Calculated properties

Formula	Space group	Theory	Mean electron effective mass [electron masses]
MgCd4SeTe4	Imm2	DFT (r2SCAN)	0.12